We ran DFT-r2SCAN on WV$_6$Nb [Amm2] and found that its bulk modulus is 176 GPa.
When Rb2NaAl2(PO4)3 [P21/c] is calculated with DFT-r2SCAN, the nearest neighbours (P–O) is 1.51 Å, the nearest neighbours (Al–O) is 1.74 Å, the nearest neighbours (Na–O) is 2.28 Å and the nearest neighbours (Rb–O) is 2.87 Å.
When Al$_7$Ag$_2$CaSr$_2$ [R$\bar{3}$m] is calculated with DFT-r2SCAN, the bulk modulus is 63 GPa.
When NaTlNpS3 [P21/m] is calculated with DFT-HSE06, the computed least direct gap is 1.85 eV.
When Rb$_2$BiMoO$_8$P [Ibca] is calculated with DFT-r2SCAN, the formation energy is -2.21 eV per atom.
We ran DFT-r2SCAN on Zn$_4$ZrY [Pmmm] and found that its interband ε2 (0.5 eV) is 64, its interband ε2 (0.75 eV) is 25, its interband ε2 (1 eV) is 21, its interband ε2 (1.25 eV) is 24, its interband ε2 (1.5 eV) is 22 and its interband ε2 (2 eV) is 13.
We ran DFT-r2SCAN on PdCuKO$_2$ [Imma] and found that its electron mass (along a) is 1.1 m_e, its electron mass (along b) is 1.9 m_e and its electron mass (along c) is 42 m_e.
We ran DFT-r2SCAN on Au$_2$Ag$_3$Y$_4$ [P$\bar{3}$m1] and found that its states at Fermi level with spin-orbit coupling is 0.70 per eV per atom.
When ZrSrSi$_2$O$_7$ [C2] is calculated with r2SCAN shifted to the HSE06 gap, the onset of direct absorption at 1 per μm is 6.62 eV, the computed onset above band gap is 0.15 eV, the onset of direct absorption at 10 per μm is 6.84 eV, the direct absorption at 589 nm is 0.00 per μm and the efficiency of an ideal solar cell 0.5 μm thick by direct absorption is 0.0 %.
We ran DFT-r2SCAN on ScZnGaSn [Pmmm] and found that its resistivity times mean free path along worst axis is 12.1 ×10⁻¹⁶ Ω m².
When ordered Rb$_{0.75}$Li$_{0.25}$Pb [Cmcm] is calculated with r2SCAN+SOC, the valence spin splitting is 0.00 meV, the valence spin splitting coefficient α is 0.00 eV Å, the conduction spin splitting is 0.00 meV and the conduction spin splitting coefficient α is 0.00 eV Å.
When In$_2$AgLa [Cmcm] is calculated with DFT-r2SCAN, the nearest neighbours (Ag–In) is 2.71 Å and the nearest neighbours (La–Ag) is 3.41 Å.
We ran r2SCAN+rVV10 on AuFr$_2$AsCl$_6$ [Fm$\bar{3}$m] and found that its formation energy is -1.34 eV per atom.
We ran DFT-r2SCAN on SnV$_4$GeN$_2$ [P$\bar{6}$m2] and found that its volume is 12.8 Å³ per atom.
We ran DFT-r2SCAN on Pd$_6$HfMg [P4/mmm] and found that its elastic constant (C11) is 206 GPa, its elastic constant (C12) is 141 GPa, its elastic constant (C13) is 140 GPa, its elastic constant (C33) is 200 GPa, its elastic constant (C44) is 91.3 GPa and its elastic constant (C66) is 91.1 GPa.
We ran DFT-r2SCAN on Ti$_2$HfC [R$\bar{3}$m] and found that its interband ε2 (0.5 eV) is 93, its interband ε2 (0.75 eV) is 51, its interband ε2 (1 eV) is 26, its interband ε2 (1.25 eV) is 19, its interband ε2 (1.5 eV) is 13 and its interband ε2 (2 eV) is 12.
We ran DFT-r2SCAN on In$_6$Ba$_5$ [P$\bar{6}$m2] and found that its states at the Fermi level is 0.57 per eV per atom.
We ran DFT-r2SCAN on NaIrTl2H6 [P-3m1] and found that its field gradient Vzz (H) is 1.15 ×10²¹ V/m², its field gradient's asymmetry (H) is 0.03, its quadrupole coupling size (H) is 0.079 MHz and its highest NQR line (H) is 0.060 MHz.
When GaPd$_8$Te$_2$ [C2/m] is calculated with DFT-r2SCAN, the states at the Fermi level per eV per atom of its element (Pd 4d) is 0.28, the states at the Fermi level per eV per atom of its element (Ga 4s) is 0.072, the states at the Fermi level per eV per atom of its element (Ga 4p) is 0.28, the states at the Fermi level per eV per atom of its element (Te 5s) is 0.050 and the states at the Fermi level per eV per atom of its element (Te 5p) is 0.49.
We ran DFT-r2SCAN on PuY$_3$Cs$_3$O$_8$ [R$\bar{3}$m] and found that its electron density of states mass is 2.3 m_e, its effective density of conduction states at 300 K is 8.9e+19 per cm³, its distance to the next conduction band of its spin is 0.11 eV, its distance to the conduction bottom of the other spin is 0.42 eV, its hole mass is 8.0 m_e and its hole density of states mass is 5.5 m_e.
When NaCd2AlF8 [Cmmm] is calculated with r2SCAN shifted to the HSE06 gap, the onset of direct absorption at 1 per μm is 6.92 eV, the computed onset above band gap is 0.52 eV, the onset of direct absorption at 10 per μm is 7.64 eV, the direct absorption at 589 nm is 0.00 per μm and the efficiency of an ideal solar cell 0.5 μm thick by direct absorption is 0.0 %.
We ran DFT-r2SCAN on EuNi4B [P6/mmm] and found that its mean interband ε2 from 800 to 2500 nm is 43.
When C$_{11}$H$_{11}$N$_3$O [P$\bar{1}$] is calculated with r2SCAN+rVV10 shifted to the HSE06 gap, the refractive index at 589 nm (at 41° from c) is 1.63, the refractive index at 589 nm (at 49° from c) is 1.83 and the refractive index at 589 nm (at 15° from a) is 1.92.
When the 99Ru Mössbauer spectrum of RuSbTe [Pmn21] is calculated with DFT-r2SCAN, the isomer shift against Ru metal (Ru) is -0.54 mm/s, the quadrupole coupling (Ru) is 0.60 mm/s, the field gradient Vzz (Ru) is 7.74 ×10²¹ V/m² and the field gradient's asymmetry (Ru) is 0.62.
We ran DFT-r2SCAN on Ta6MnIn [Pm-3] and found that its log moment slope with log volume is 1.61 and its hydrostatic bulk modulus is 178 GPa.
We ran DFT-r2SCAN on BiAg$_3$Mg$_4$ [R$\bar{3}$m] and found that its wavelength (dip in reflectance) is 670 nm and its reflectance (dip in reflectance) is 65 %.
We ran DFT-r2SCAN on PaAlMg$_2$S$_6$ [R3] and found that its hole mass (in the ab plane) is 1.9 m_e and its hole mass (along c) is 1.6 m_e.
When AuPd$_8$Te$_2$ [C2/m] is calculated with DFT-r2SCAN, the states at the Fermi level is 0.47 per eV per atom.
We ran DFT-r2SCAN on PdMgP [P2$_1$/m] and found that its interband ε2 (3 eV) is 11 and its interband ε2 (5 eV) is 8.4.
When Ba2Ag2ZnO2Se2 [Cmce] is calculated with DFT-HSE06, the computed least direct gap is 2.02 eV and the computed band gap with spin-orbit coupling is 1.93 eV.
When CuY$_4$Te$_2$Se [P2/m] is calculated with r2SCAN+rVV10, the states at the Fermi level per eV per atom of its element (Y 4d) is 0.99, the states at the Fermi level per eV per atom of its element (Cu 3d) is 0.086, the states at the Fermi level per eV per atom of its element (Te 5s) is 0.005, the states at the Fermi level per eV per atom of its element (Te 5p) is 0.13 and the states at the Fermi level per eV per atom of its element (Se 4p) is 0.056.
When Pd$_8$LaCa$_3$ [R3m] is calculated with DFT-r2SCAN, the volume is 19.1 Å³ per atom.